DFT results

## Pd3Ti3Ge2Si, (10-10)-cut slab, about 11 Å thick (on the ordered crystal's own axes)
r2SCAN results
density of states within about 0.2 eV of the Fermi level: 0.854 states/eV per atom

## Ni3Co2 in R-3m, rhombohedral
PET-OMat-S (machine-learned potential) results
shear modulus (Hill average): 98.05 GPa
Young's modulus (Hill average): 251.5 GPa
elastic constant C11: 356.9 GPa
elastic constant C12: 130.0 GPa
elastic constant C13: 95.38 GPa
elastic constant C33: 379.4 GPa
observed: Co0.4Ni0.6 (alloy, Fm-3m): Young's modulus 199.07 GPa (film, electrodeposited)

## Hf4SnS3Se7 in P3m1
HSE06+D3(BJ) results
calculated widest gap near the Fermi level: 0.927 eV
calculated gap between filled and empty levels: 0.927 eV

## ZnPSeS2 in C2/m, monoclinic
GLLB-SC results
electron effective mass: 0.27 m_e

## CdK2O2 in Pbcn, orthorhombic, Ca_K center, 1 in 16
PBEsol results
substitution energy: -1.59 eV

## Y3NO3 in R-3m, rhombohedral, C_N center, 1 in 4
DD-r2SCANH results
calculated widest gap near the Fermi level: 1.633 eV
calculated gap between filled and empty levels: 0.000 eV
net spin moment of the cell: 1 μB
largest spin moment on one atom: 0.391 μB

## Be2LiNaP2 in P-3m1, trigonal, Al_Be center, 1 in 8
r2SCAN+rVV10 results
remark: doubtful
net spin moment of the cell: 0.000 μB
largest spin moment on one atom: 0.000 μB

## RhLiK2H6 in Fm-3m, cubic
LDA results
formation energy: -0.48 eV/atom

## TaLaN2O in Fmm2, orthorhombic, Si_N center (6-fold site), 1 in 16
r2SCAN results
substitution energy: 6.49 eV

## ScCu2Zn10 in P-1, neutral B interstitial, 26-atom cell
HSE03 results
density of states within about 0.4 eV of the Fermi level: 0.213 states/eV per atom

## KScS2 in R-3m, N substituting for S, 12.5% N
HSE06 results
calculated widest gap near the Fermi level: 2.774 eV
calculated gap between filled and empty levels: 0.000 eV

## ScSbSe2Te in Cm, sheet, 1 layer
rVV10 results
remark: doubtful
electron affinity: 4.67 eV